At the r2SCAN50 level, Cs2InCrI6 [Fm-3m] (remark: not the ground state) shows a calculated band gap of 2.81 eV.